In₀.₆₉Ga₀.₂₃Ge₀.₀₈O₁.₅₄ glass
functional: r2SCAN+rVV10
remark: a learned potential made the glass
density ρ: 6.405 g/cc
elastic modulus: 110 GPa
⟨CN_cation⟩: 5.35
average bond length: 2.086 Å
energy of formation ΔE_f: -1.83 eV/atom

amorphous Si68B23Al9 oxide
functional: r2SCAN+rVV10
remark: a learned potential made the glass
density ρ: 2.179 g/cc
elastic modulus: 58.2 GPa
⟨CN_cation⟩: 3.79
average bond length: 1.585 Å
energy of formation ΔE_f: -2.88 eV/atom

glassy Fe₀.₅₇B₀.₂Hf₀.₁₃Co₀.₁
functional: r²SCAN
remark: a learned potential made the glass
density ρ: 9.025 g/cc
mean coordination number ⟨r⟩: 11.9
average bond length: 2.536 Å
energy of formation ΔE_f: -0.0451 eV/atom

glassy Fe₀.₆₅Ni₀.₁₉B₀.₁₆
functional: r²SCAN
remark: a learned potential made the glass
density ρ: 7.645 g/cc
mean coordination number ⟨r⟩: 12.3
average bond length: 2.476 Å
energy of formation ΔE_f: 0.0325 eV/atom

Ge₀.₃₉Te₀.₂₂Se₀.₂Sb₀.₁₉ glass
functional: r2SCAN+rVV10
remark: a learned potential made the glass
density ρ: 5.380 g/cc
elastic modulus: 30.5 GPa
mean coordination number ⟨r⟩: 3.02
average bond length: 2.635 Å
energy of formation ΔE_f: 0.00555 eV/atom

hafnium zirconium oxide glass (Zr/(Hf+Zr) = 0.1)
functional: r2SCAN+rVV10
remark: a learned potential made the glass
density ρ: 9.159 g/cc
elastic modulus: 151 GPa
⟨CN_cation⟩: 6.45
average bond length: 2.112 Å
energy of formation ΔE_f: -3.72 eV/atom

SnInOx glass (Sn:In = 79:21)
functional: r2SCAN+rVV10
remark: a learned potential made the glass
density ρ: 6.663 g/cc
elastic modulus: 129 GPa
⟨CN_cation⟩: 5.91
average bond length: 2.090 Å
energy of formation ΔE_f: -1.75 eV/atom

silicon aluminum lanthanum oxynitride glass (Al/(Si+Al+La) = 0.25, La/(Si+Al+La) = 0.16, N/(N+O) = 0.27)
functional: r2SCAN+rVV10
remark: a learned potential made the glass
density ρ: 3.489 g/cc
elastic modulus: 110 GPa
⟨CN_cation⟩: 4.54
average bond length: 1.922 Å
energy of formation ΔE_f: -2.60 eV/atom

Te₀.₈Si₀.₀₈Se₀.₀₇Sb₀.₀₅ glass
functional: r2SCAN+rVV10
remark: a learned potential made the glass
density ρ: 5.361 g/cc
elastic modulus: 19.3 GPa
mean coordination number ⟨r⟩: 2.42
average bond length: 2.734 Å
energy of formation ΔE_f: 0.0458 eV/atom

amorphous iron-zirconium-phosphorus (68 at.% Fe, 15 at.% Zr and 17 at.% P)
functional: r²SCAN
remark: a learned potential made the glass
density ρ: 7.014 g/cc
mean coordination number ⟨r⟩: 12.1
average bond length: 2.669 Å
energy of formation ΔE_f: -0.240 eV/atom

Sn₀.₆₅Zn₀.₁₈Hf₀.₁₇O₁.₈₂ glass
functional: r2SCAN+rVV10
remark: a learned potential made the glass
density ρ: 6.939 g/cc
elastic modulus: 129 GPa
⟨CN_cation⟩: 5.68
average bond length: 2.065 Å
energy of formation ΔE_f: -2.07 eV/atom

Si₀.₅₇Mg₀.₂₆B₀.₁₇O₁.₆₅ glass
functional: r2SCAN+rVV10
remark: a learned potential made the glass
density ρ: 2.433 g/cc
elastic modulus: 69.9 GPa
⟨CN_cation⟩: 4.03
average bond length: 1.717 Å
energy of formation ΔE_f: -2.88 eV/atom

Te₀.₇₁In₀.₁₂S₀.₁₁Se₀.₀₆ glass
functional: r2SCAN+rVV10
remark: a learned potential made the glass
density ρ: 5.560 g/cc
elastic modulus: 22.4 GPa
mean coordination number ⟨r⟩: 2.71
energy of formation ΔE_f: -0.0696 eV/atom

glassy Ti-Zr (50 at.% Zr, balance Ti)
functional: r²SCAN
remark: a learned potential made the glass
density ρ: 5.682 g/cc
mean coordination number ⟨r⟩: 12.1
average bond length: 3.053 Å
energy of formation ΔE_f: 0.142 eV/atom

Bi₀.₆₂Ti₀.₂₄Hf₀.₁₄O₁.₆₉ glass
functional: r2SCAN+rVV10
remark: a learned potential made the glass
density ρ: 7.787 g/cc
elastic modulus: 64.4 GPa
⟨CN_cation⟩: 5.44
average bond length: 2.176 Å
energy of formation ΔE_f: -2.22 eV/atom

Sn₀.₅₁Zn₀.₃₂In₀.₁₇Ox glass
functional: r2SCAN+rVV10
remark: a learned potential made the glass
density ρ: 6.356 g/cc
elastic modulus: 117 GPa
⟨CN_cation⟩: 5.33
average bond length: 2.062 Å
energy of formation ΔE_f: -1.71 eV/atom

Zr₀.₄₉Si₀.₃₅Hf₀.₁₆O₂ glass
functional: r2SCAN+rVV10
remark: a learned potential made the glass
density ρ: 5.006 g/cc
elastic modulus: 106 GPa
⟨CN_cation⟩: 5.57
average bond length: 2.002 Å
energy of formation ΔE_f: -3.39 eV/atom

Zn₀.₆₁Sn₀.₃₂Al₀.₀₇O₁.₃₅ glass
functional: r2SCAN+rVV10
remark: a learned potential made the glass
density ρ: 5.915 g/cc
elastic modulus: 110 GPa
⟨CN_cation⟩: 4.86
average bond length: 2.009 Å
energy of formation ΔE_f: -1.78 eV/atom

amorphous Fe63B27Cr5Ta5
functional: r²SCAN
remark: a learned potential made the glass
density ρ: 7.949 g/cc
mean coordination number ⟨r⟩: 12.0
average bond length: 2.460 Å
energy of formation ΔE_f: 0.00297 eV/atom

silicon magnesium oxynitride glass (Mg/(Si+Mg) = 0.12, N/(N+O) = 0.55)
functional: r2SCAN+rVV10
remark: a learned potential made the glass
density ρ: 2.822 g/cc
elastic modulus: 167 GPa
⟨CN_cation⟩: 4.08
average bond length: 1.756 Å
energy of formation ΔE_f: -1.85 eV/atom

amorphous Ni60N22Si9W9
functional: r²SCAN
remark: a learned potential made the glass
density ρ: 8.633 g/cc
mean coordination number ⟨r⟩: 9.65
average bond length: 2.410 Å
energy of formation ΔE_f: -0.0639 eV/atom

glassy Fe₀.₆₃B₀.₂₁Nb₀.₁₆
functional: r²SCAN
remark: a learned potential made the glass
density ρ: 7.572 g/cc
mean coordination number ⟨r⟩: 12.0
average bond length: 2.538 Å
energy of formation ΔE_f: 0.0125 eV/atom

amorphous Hf52Al40Ta8 oxide
functional: r2SCAN+rVV10
remark: a learned potential made the glass
density ρ: 7.394 g/cc
elastic modulus: 151 GPa
⟨CN_cation⟩: 5.70
average bond length: 2.004 Å
energy of formation ΔE_f: -3.47 eV/atom

Hf₀.₄₂Al₀.₂₂La₀.₁₉Zr₀.₁₇O₁.₇₉ glass
functional: r2SCAN+rVV10
remark: a learned potential made the glass
density ρ: 7.072 g/cc
elastic modulus: 136 GPa
⟨CN_cation⟩: 6.21
average bond length: 2.158 Å
energy of formation ΔE_f: -3.63 eV/atom

Se₀.₇₆Ge₀.₁₆As₀.₀₈ glass
functional: r2SCAN+rVV10
remark: a learned potential made the glass
density ρ: 4.242 g/cc
elastic modulus: 12.9 GPa
mean coordination number ⟨r⟩: 2.40
average bond length: 2.384 Å
energy of formation ΔE_f: -0.0883 eV/atom

Al₀.₅₉Ta₀.₃₂La₀.₀₉O₁.₈₂ glass
functional: r2SCAN+rVV10
remark: a learned potential made the glass
density ρ: 5.554 g/cc
elastic modulus: 127 GPa
⟨CN_cation⟩: 5.22
average bond length: 1.966 Å
energy of formation ΔE_f: -3.21 eV/atom

Zr₀.₆₂Hf₀.₂Si₀.₁₈O₂ glass
functional: r2SCAN+rVV10
remark: a learned potential made the glass
density ρ: 5.758 g/cc
elastic modulus: 132 GPa
⟨CN_cation⟩: 5.92
average bond length: 2.065 Å
energy of formation ΔE_f: -3.53 eV/atom

Ta₀.₇₈Ga₀.₁₃La₀.₀₉O₂.₂₈ glass
functional: r2SCAN+rVV10
remark: a learned potential made the glass
density ρ: 7.248 g/cc
elastic modulus: 84.4 GPa
⟨CN_cation⟩: 5.66
average bond length: 2.015 Å
energy of formation ΔE_f: -2.99 eV/atom

amorphous Ge15Se75Te10
functional: r2SCAN+rVV10
remark: a learned potential made the glass
density ρ: 4.399 g/cc
elastic modulus: 13.5 GPa
mean coordination number ⟨r⟩: 2.32
average bond length: 2.411 Å
energy of formation ΔE_f: -0.0442 eV/atom

La₀.₅Ti₀.₅O₁.₇₅ glass
functional: r2SCAN+rVV10
remark: a learned potential made the glass
density ρ: 5.228 g/cc
elastic modulus: 93.5 GPa
⟨CN_cation⟩: 6.31
average bond length: 2.258 Å
energy of formation ΔE_f: -3.60 eV/atom

Hf₀.₇₈Sc₀.₂₂O₁.₈₉ glass
functional: r2SCAN+rVV10
remark: a learned potential made the glass
density ρ: 8.354 g/cc
elastic modulus: 145 GPa
⟨CN_cation⟩: 6.35
average bond length: 2.110 Å
energy of formation ΔE_f: -3.74 eV/atom

Se₀.₅₂Ge₀.₃₂Te₀.₁₆ glass
functional: r2SCAN+rVV10
remark: a learned potential made the glass
density ρ: 4.459 g/cc
elastic modulus: 16.0 GPa
mean coordination number ⟨r⟩: 2.64
average bond length: 2.444 Å
energy of formation ΔE_f: -0.138 eV/atom